First-principles data

HSE06 on r²SCAN geometries run on (100) silicon substrate, originally bare with buckled dimers in a p(2×2) pattern, that has taken up 10.2 × 10¹⁴ Cl atoms cm⁻², recoil ejection of Si from the surface, kick along the outward normal to the Si atom and not to its ligands, which has 1 Si-Si and 3 Si-Cl bonds to the surface or its ligands and lies 1.03 Å below the highest atom, 1.18 nm² cell at 0 K (remark: the same calculation in r2SCAN missed its lab check on differences between elements' cohesive energies) finished: rigid dissociation energy for loss of neutral Si (no atoms relaxed) = 13.10 eV
RPBE//r²SCAN+rVV10 run on otherwise uncovered germanium (001) surface with 2×1 periodicity, reaction BCl* → B* + Cl* (decomposition of an adsorbed fragment; the group's Cl moves to a surface Ge atom that is bonded to its site) bridging neighbouring atoms of two dimers in one row (Ge and Ge), cell cross-section 2.56 nm² parallel to the surface (remark: not checked against measurements; the reference surface relaxed to a lower form; the surface rearranged as it relaxed) finished: reaction energy (ΔE_rxn) = 0.49 eV
ωB97X-D3(BJ) run on transition state of the gas-phase protolysis Ta((CH3)3CN)(N(CH3)2)3 + N2H4 → Ta((CH3)3CN)(N(CH3)2)2(NH2NH) + HN(CH3)2, on the singlet surface finished: breaking Ta–N bond length = 2.26 angstrom, bond order (Mayer) of the Ta–N bond undergoing cleavage = 0.55, breaking H–N bond length = 1.19 angstrom, bond order (Mayer) of the H–N bond undergoing cleavage = 0.57, bond-forming Ta···N distance = 2.28 angstrom, Mayer's bond order for the nascent tantalum-nitrogen bond = 0.73
hybrid DFT (HSE06) run on amorphous In2O3 with an amorphous HfO2 overlayer, O atom (bonded to 4 In at 2.16 to 2.27 Å; 2.8 Å from the defect's centre; 4.8 Å into the amorphous In2O3 from the interface) at an O vacancy with added 2 F (charge 0; 5.5 Å into the amorphous In2O3 from the interface) in a stack (remark: one small model of the interface; includes a wider rearrangement of the stack) finished: ground-state IAO charge of O = -0.79 e
PBEsol ΔSCF on r²SCAN+rVV10 geometries run on bare α-Al2O3 (0001) substrate, surface Al atom (bonded to H and 3 O; 0.6 Å above the adsorbate-free surface's top heavy atom) beside the adsorbed product of the step H2 → H* + H* (H2 dissociates at a bond to H), surface coverage 0.73 nm⁻² (remark: the product may have lower forms) finished: Al 2p3/2 binding energy shift relative to the substrate peak = -0.48 eV
r²SCAN ΔSCF run on gallium(III) nitride, In on the Ga site complexed with a N vacancy (In(Ga)–V(N)), charge +3, atom: N with 3 Ga at 1.92 to 1.97 Å and 1 In at 2.07 Å, 2.1 Å from the defect (remark: such values missed their lab check) finished: N 1s BE shift vs. pristine crystal = 1.09 eV, initial-state N 1s binding-energy shift with respect to the pristine crystal = 1.30 eV, core-hole screening component of the nitrogen 1s XPS chemical shift vs. the defect-free crystal = -0.21 eV
DFT (r2SCAN) run on Ge at the Rh(111)/α-Al2O3(0001) coincidence interface with Al-terminated α-Al2O3, Γ = 1/0.75 atoms/nm², 3:1 interface supercell, twisted by 30°, Al2O3 lattice strained -2.2% and -2.2% (remark: not checked against measurements; an idealized interface, with no sites tried inside the Al2O3; the cell's two interfaces act on each other across the thin layer; the host has moments that may be an artifact) finished: solute segregation energy to the free Rh fracture surface relative to a substitutional site in bulk Rh (negative if bound) = -0.92 eV
binary-encounter-Bethe (BEB) theory on G0W0 levels//ωB97X-D3(BJ) run on gaseous W(PF3), name: (trifluorophosphine)tungsten (remark: not checked against measurements; a ground state's spin is unsure) finished: electron-impact TICS at 8 eV = 0.312 Å², electron-impact TICS at 10 eV = 1.58 Å², electron-impact TICS at 12 eV = 2.81 Å², electron-impact TICS at 15 eV = 4.38 Å², electron-impact TICS at 20 eV = 6.87 Å², electron-impact TICS at 30 eV = 10.4 Å²
DFT (r2SCAN) run on Ga3AlP4 (space group P-43m), C on the Al site (C(Al)), atomically ordered alloy finished: closest carbon–phosphorus distance, charge state +1 = 1.98 angstrom, off-center displacement of C (charge state +1) = 0.02 angstrom, closest carbon–phosphorus distance, charge state 0 = 1.88 angstrom, off-center displacement of C (charge state 0) = 0.44 angstrom, closest carbon–phosphorus distance, charge state -1 = 1.83 angstrom, off-center displacement of C (charge state -1) = 0.78 angstrom
DFT (r2SCAN) run on In-Ga-O in the amorphous phase (In:Ga at. ratio 3:1), Ga atom (bonded to 5 O at 1.86 to 2.00 Å), pristine, quenched model 6 (remark: such values missed their lab check; a learned potential made the glass; the sign means little, as η is near 1) finished: gallium-71 quadrupolar coupling C_Q = 21.2 MHz, asymmetry parameter of the nuclear quadrupole interaction = 0.99
ωB97M-V//ωB97X-D3(BJ) run on the gas-phase oxidative addition CoCl2 + H2O → CoH(OH)Cl2 (remark: this method missed its lab check on transition metals' reaction enthalpies; a species has a lower, rearranged form) finished: ΔH of reaction at 298 K = 261.3 kJ mol⁻¹, ΔrG(100 °C, 1 bar) = 307.4 kJ mol⁻¹, ΔrG(200 °C, 1 bar) = 319.4 kJ mol⁻¹, ΔrG(300 °C, 1 bar) = 331.2 kJ mol⁻¹, ΔrG(400 °C, 1 bar) = 342.8 kJ mol⁻¹
DFT (r2SCAN) run on one additional O atom incorporated in an amorphous ZrB2 matrix, one cell, most stable site, distances to neighboring Zr atoms 2.07, 2.08, 2.08 and 2.10 Å, without ZPE correction (remark: not checked against measurements; a cell of the glass isn't fully settled; a learned potential made the glass) finished: solution energy E_sol at the lowest-energy site (per atom, referenced to triplet O2 gas) = -4.04 eV
r²SCAN on HSE06 geometries run on cassiterite (stannic oxide), Ga on the Sn site complexed with N on the O site (Ga(Sn)–N(O)), charge -1, spin 1/2, about C2v symmetry, nucleus: N with 1 Ga at 2.03 Å and 2 Sn at 2.11 Å, part of the defect and with the most spin finished: ¹⁴N nuclear quadrupole coupling constant = 4.15 MHz, integrated spin magnetization in the atom's Voronoi volume = 0.929 electrons
LAK with a full core hole on r²SCAN geometries run on amorphous In-Ga-Zn oxide (In:Ga:Zn = 1:1:2), O atom (neighbours Zn at 1.92 Å (which has 4 O), Zn at 2.01 Å (3 O), Zn at 2.07 Å (4 O), Zn at 2.13 Å (4 O); 2.49 Å from the defect) at an O vacancy (charge 0; the missing O was bonded to 1 In and 3 Zn; nearest metals In at 1.6 Å, Zn at 1.8 Å, Zn at 2.3 Å, Zn at 2.4 Å and Ga at 3.6 Å) (remark: such values missed their lab check; a learned potential made the glass) finished: O K-edge absorption onset shift relative to the same atom without the defect = -0.01 eV, defect-induced shift of the same atom's O K-edge absorption centroid = -0.34 eV
RPBE//r²SCAN+rVV10 run on α-cristobalite SiO2(101) surface with a single-silanol density of 4.9 nm⁻², reaction O-Ni(iPr-amd)* + N2H4 → O-Ni(NHNH2)* + HiPr-amd (co-reactant's ligand exchange; following O-H* + Ni(iPr-amd)2 → O-Ni(iPr-amd)* + HiPr-amd; the grafted Ni is bonded to one O and one OH of the surface; iPr-amd = N,N'-diisopropylacetamidinato), cell cross-section 1.63 nm² parallel to the surface (remark: not checked against measurements; the reference surface isn't in its lowest form; the reference surface relaxed to a lower form; the surface rearranged as it relaxed) finished: E_ads of the unreacted molecule (negative = bound) = -0.79 eV, E(separated products) − E(separated reactants) = 0.03 eV, reaction energy at the most stable site found, from separated reactants to separated products = -0.43 eV, energy of the adsorbed products relative to the separated reactants, before desorption = -0.46 eV, energy of desorption of the gaseous product = 0.49 eV
LDA on PBEsol geometries run on TiN (space group Fm-3m), randomly placed W atoms on Ti sites, 2.9 per 100 lattice sites, or 6% of the Ti sites finished: density of states at the Fermi level = 0.40 states/(eV atom)
harmonic transition-state theory on rev-vdW-DF2 run on metal–ligand bond cleavage on Rh(111) (Rh(cyclo[C(CHCH3)CHCHCHCH])(chd)* → Rh(chd)* + cyclo[C(CHCH3)CHCHCHCH]*), chd: 1,3-cyclohexadiene (remark: this method missed its lab check on barriers; an adsorbate's ring lies on the surface, and has nearly left its metal) finished: log10 of the rate constant of the forward reaction in s⁻¹ at 200 °C = 6.9, log10 of the rate constant of the forward reaction in s⁻¹ at 300 °C = 8.1, log10 of the rate constant of the forward reaction in s⁻¹ at 400 °C = 8.9
LC-ωPBE-D3(BJ)/SMD//B3LYP-D4 run on aqueous cleavage of the Si-O bond of Si(OH)3-OC(O)CH3 (a cluster model of deposited SiO2) by HF with H3O⁺, microsolvated by 3 additional H2O, c(preassociated etchant) = 1 mol/L, associative path (remark: this method missed its lab check; in ωB97M-V/SMD it lies below a neighboring minimum, so is no barrier from that side) finished: relative free energy of TS2 at 25 °C (Si-O cleavage, separated reactants taken as zero) = 12.1 kJ mol⁻¹
r²SCAN-D4/SMD//B3LYP-D4 run on Si–O bond cleavage in SiF3-OHf(OH)3 (hafnium silicate cluster model) by HF in aqueous solution, explicit solvation by 3 further H2O, 1 mol dm⁻³ etchant, by an associative mechanism (remark: this method missed its lab check; includes the metal's uptake of water; the metal may hold too few waters; forms with a further bridge, which can be much lower, were left out) finished: Gibbs energy of the third reaction intermediate (adduct) minus the summed Gibbs energies of the individual reactants at 25 °C = -57.8 kJ mol⁻¹, ΔG of adduct intermediate IM4 with respect to the separate reactants at 25 °C = -57.5 kJ mol⁻¹, Gibbs free energy of the fifth transition state (Si–O bond cleavage) relative to the separated reactants at 25 °C = -32.5 kJ mol⁻¹, relative Gibbs energy of the post-reaction complex (25 °C, separated reactants as zero) = -53.0 kJ mol⁻¹
hybrid DFT (HSE06) run on N dangling bond (backed by two Si) near the interface of Si3N4 on GaN(1-100), 3.4 Å from interface 2 on the amorphous Si3N4 side (remark: one site in one model; this method missed its lab check) finished: ε(+1/0) − E_VBM, GaN = 2.07 eV, thermodynamic transition level (+1/0), energy below the conduction band edge of GaN = 1.14 eV, Fermi level above the amorphous Si3N4 VBM at which charge states +1 and 0 have equal formation energy = 1.12 eV, E_CBM(a-Si3N4) − ε(+1/0) = 3.33 eV, ε(0/-1) − E_VBM, GaN = 2.29 eV, thermodynamic transition level (0/-1), energy below the conduction band edge of GaN = 0.92 eV
HSE06-D3//r²SCAN+rVV10 run on CF2 on clean F-43m ZnS(110), adsorbed as the whole molecule, 0.82 per square nanometre (remark: the same calculation in r2SCAN+rVV10 missed its lab check; a bond of the surface opens) finished: E_slab+ads − E_slab − E_ads,free = -0.81 eV
DFT (r2SCAN) run on In-Zn-O in the amorphous phase (In:Zn at. ratio 5:1), In atom (bonded to 5 O; 3.85 Å from the defect) at an O vacancy with one H 2.8 Å away (charge -1; as H on metal; the missing O was bonded to 3 In; the metals nearest to the vacant site are In at 1.5 Å, In at 1.9 Å, In at 2.3 Å, In at 2.8 Å and In at 3.4 Å) (remark: such values missed their lab check, which had only other elements; a learned potential made the glass; metals trap two of the electrons, and in HSE06 such forms are almost never as stable as charge +1) finished: quadrupole coupling constant C_Q of ¹¹⁵In = 85 MHz, asymmetry parameter of the nuclear quadrupole interaction = 0.46
ωB97M-V//ωB97X-D3(BJ) run on gas-phase ligand exchange Ni(dmap)2 + Si2H6 → NiH(dmap) + CH3N(CH3)CH2CH(CH3)OSiH2SiH3, dmap: 1-dimethylamino-2-propoxide (remark: not checked against measurements) finished: ΔH of reaction at 298 K = 78.8 kJ mol⁻¹, ΔrG(100 °C, 1 bar) = 55.8 kJ mol⁻¹, ΔrG(200 °C, 1 bar) = 49.5 kJ mol⁻¹, ΔrG(300 °C, 1 bar) = 43.2 kJ mol⁻¹, ΔrG(400 °C, 1 bar) = 36.8 kJ mol⁻¹
DFT (LDA) run on cubic rocksalt (B1) ZnO doped with germanium on 2.08% of the cation sites, charge-balanced by vacancies on 2.08% of the cation sites, cell and ions relaxed to zero stress, single Zn46GeO48 SQS cell (remark: not checked against measurements) finished: lattice constant a = 4.210 angstrom
DD-PBE0 on HSE06 geometries run on β-gallia (space group C2/m), Fe on the Ga site complexed with Mg on the Ga site (Fe(Ga)–Mg(Ga)), net charge +1, electron spin 3/2, host Ga sites with 6 bonds to O averaging 2.00 Å and 6 averaging 2.00 Å, symmetry close to C1 (remark: the ground state is unsure) finished: total iron spin population = 2.89 electrons, total gallium spin population = 0.03 electrons, total magnesium spin population = 0.00 electrons, total oxygen spin population = 0.08 electrons
DFT (PBEsol) run on clean Mo(110) surface, band of the wag of CH2 bonded to C and Ru (the higher in wavenumber of 2 such; one mode per cell) at the reacting site after the step Ru(dmbd)(CO)3 → Ru(dmbd)(CO)2* + CO* (dmbd = 2,3-dimethylbutadiene), cell covering 1.1 square nanometres (remark: such values missed their lab check in r2SCAN+rVV10; the product may have lower forms) finished: harmonic normal-mode frequency = 910 1/cm
DFT (r2SCAN) run on Ga-Zn-O in the amorphous phase (Ga:Zn at. ratio 2:1), O atom (bonded to 3 Ga; 3.39 Å from the defect) at interstitial H (charge -1; as a hydroxyl; nearest metals Ga at 2.4 Å, Ga at 2.4 Å, Ga at 2.6 Å, Ga at 2.9 Å and Ga at 3.0 Å) (remark: such values missed their lab check; a learned potential made the glass; metals trap two of the electrons; includes a lasting rearrangement of the glass) finished: ¹⁷O quadrupolar coupling constant C_Q = 4.82 MHz, asymmetry parameter of the nuclear quadrupole interaction = 0.58
PBEsol on HSE06 geometries run on Si3N4/Si(001) interface, Si vacancy (charge 0; 2.5 Å into the Si from the interface; nearest its centre are N at 1.5 Å, Si at 1.8 Å and Si at 2.1 Å) in a stack (remark: atoms' shifts narrowly missed their lab check; one small model of the interface; atoms move off their sites) finished: defect-induced Si 2p core-level binding-energy shift without final-state effects, for an individual atom 3.1 Å from the defect centre = -0.61 eV, initial-state Si 2p BE shift due to the defect for the atom with the lower of 2 distinct values 3.3 Å from its center = 0.18 eV, defect-induced ΔEB(Si 2p) (initial state, one atom 3.3 Å from the defect center, higher of 2 distinct values there) = 0.31 eV, defect-induced Si 2p core-level binding-energy shift without final-state effects, for an individual atom 3.5 Å from the defect centre = 0.36 eV, defect-induced N 1s core-level binding-energy shift without final-state effects, for an individual atom 3.7 Å from the defect centre = -0.03 eV, defect-induced Si 2p core-level binding-energy shift without final-state effects, for an individual atom 3.8 Å from the defect centre = 0.00 eV
DFT (LDA) run on wurtzite-structure AlN containing 16.7 at.% gallium and 16.7 at.% gadolinium relative to total cations, no applied stress, one quasirandom Al32Ga8Gd8N48 supercell, single-domain homogeneous reversal by way of the h-BN-type structure (remark: the same calculation in r2SCAN+rVV10 missed its lab check; real films switch at far lower fields) finished: intrinsic coercive field from the maximum slope of the switching path, forward = 30.0 MV/cm, intrinsic switching field from the maximum slope of the energy path, backward = 30.3 MV/cm
dielectric-dependent r²SCAN hybrid on r²SCAN geometries run on indium(III) phosphide (space group F-43m), O_P at the perfect screw dislocation, Burgers vector 1/2⟨110⟩, line along ⟨110⟩, core structure: glide set, reconstructed with a double period, one defect per 16.7 Å of line (remark: the same calculation in r2SCAN missed its lab check in Si) finished: dislocation binding energy of the defect with charge +1, positive if attractive = 1.38 eV
DD-PBE0 on HSE06 geometries run on 4H-silicon carbide (space group P63mc), Au interstitial (Au(i)), 4H polytype, charge 0, spin 1/2, about C1 symmetry, nucleus: Au with 3 C at 1.98 to 2.41 Å and 4 Si at 2.15 to 2.58 Å, part of the defect, 2.15 Å from the atom with the most spin (remark: transition-metal guests' couplings missed their lab check; this charge is never the stable one) finished: isotropic HFCC of gold-197 = 0.43 MHz, gold-197 anisotropic hf parameter b (A∥ = a + 2b) = 1.68 MHz
DFT (r2SCAN) run on amorphous phase of In-Ga-Zn-O with 5:1:3 cation stoichiometry, O atom (bonded to 2 In and 2 Zn; 3.85 Å from the defect) at an O vacancy holding two H (charge +2; as one H on metal and a hydroxyl; the missing O was bonded to 2 In and 2 Zn; nearest metals In at 1.9 Å, Zn at 2.1 Å, Zn at 2.2 Å, In at 2.6 Å and Zn at 3.7 Å) (remark: not checked against measurements; a learned potential made the glass; without the cell's charged background, about 0.2 eV higher per unit of positive charge; with the core hole its sign may differ) finished: O 1s binding energy shift in the initial-state approximation, relative to the O mean in the pristine film = -0.20 eV, O 1s binding energy shift without final-state effects, relative to the same atom in the absence of the defect = 0.07 eV